formula  space group  method  CIE L*  redness (a*)  b* coordinate in CIELAB colour space  C* (CIELAB color)
monoclinic Rh3Ir7  C2/m  DFT-r2SCAN  90  -1  0.00  1